Calculated properties

## ZnPdF6 (R-3)
r2SCAN meta-GGA results
stiffness coefficient c15: -2.8 GPa